DFT results

compound & symmetry & functional & calculated lowest direct bandgap [eV] \\
\hline
Ga3PAs2 & I-4m2 & MN15 & 3.147 \\